First-principles data

BaSnN₂ [R-3m] by r2SCAN, averaged at 300 K => ⟨mh*⟩ 0.78 m0
SnSe [Pmn2₁] by r2SCAN, averaged at 300 K => ⟨mh*⟩ 0.31 m0 [experimental value: SnSe (orthorhombic, distorted NaCl, Pnma): hole mass 0.15 m_e]
AgBr [Cmcm] by r2SCAN+rVV10, averaged at 300 K => ⟨mh*⟩ 0.87 m0 [experimental value: AgBr (Fm-3m): hole mass 1.1 m_e (polaron mass, cyclotron resonance)]
GaCrO₃ [R3c] by r2SCAN+U, averaged at 300 K => ⟨mh*⟩ 3.02 m0
rock salt SrTe [Fm-3m] by r2SCAN+rVV10, averaged at 300 K => ⟨mh*⟩ 0.65 m0
Rb₂LiInI₆ [Fm-3m] by r2SCAN+rVV10, averaged at 300 K => ⟨mh*⟩ 1.12 m0
Li₂AgSb [F-43m] by r2SCAN, averaged at 300 K => ⟨mh*⟩ 0.21 m0
rock-salt BaTe [Fm-3m] by r2SCAN+rVV10, averaged at 300 K => ⟨mh*⟩ 0.64 m0
rhombohedral As₂Te₃ by r2SCAN, averaged at 300 K => ⟨mh*⟩ 0.15 m0 [experimental value: As2Te3 (monoclinic, P21/c): hole mass 0.5 m_e (density-of-states)]
InSb2Se4Br [P3m1] by r2SCAN+rVV10, averaged at 300 K => ⟨mh*⟩ 0.51 m0
SbCl₃ [R3c] by PBE+D3, averaged at 300 K => ⟨mh*⟩ 0.72 m0
InAlTeO₆ [P312] by r2SCAN, averaged at 300 K => ⟨mh*⟩ 5.063 m0
Ag2MgSe2 [P-3m1] by r2SCAN, averaged at 300 K => ⟨mh*⟩ 0.56 m0
NiAs-type MgTe [P63/mmc] by r2SCAN+rVV10, averaged at 300 K => ⟨mh*⟩ 0.54 m0
BiAlS₃ [Ama2] by r2SCAN+rVV10, averaged at 300 K => ⟨mh*⟩ 1.27 m0
I-Cu2WS4 [I-42m] by a calculation of effective masses (r2SCAN on HSE06+D3's structure, without spin-orbit coupling) => ⟨mh*⟩ 1.22 m0, m*_DOS,e 1.89 m0, lightest principal electron mass 0.84 m0, electron effective mass in the heaviest direction 8.50 m0, energy separation to the next conduction band at the CBM 0.14 eV, DOS effective mass md* for holes 1.89 m0
CaBeAsI [P-3m1] by r2SCAN, averaged at 300 K => ⟨mh*⟩ 0.69 m0
Y₂FeN₃ [Immm] by r2SCAN, averaged at 300 K => ⟨mh*⟩ 1.05 m0
Ba₂MgH₆ [P-3m1] by r2SCAN, averaged at 300 K => ⟨mh*⟩ 1.05 m0
Sr₃SnSe₄ [R3m] by r2SCAN+rVV10, averaged at 300 K => ⟨mh*⟩ 0.16 m0
RbLiO [P63/mmc] by r2SCAN, averaged at 300 K => ⟨mh*⟩ 2.86 m0
tetragonal BaO2 [I4/mmm] by r2SCAN, averaged at 300 K => ⟨mh*⟩ 2.94 m0
matlockite-type BiOBr by r2SCAN+D4, averaged at 300 K => ⟨mh*⟩ 1.24 m0
Sr₂ZnN₂ [I4/mmm] by r2SCAN+rVV10, averaged at 300 K => ⟨mh*⟩ 1.09 m0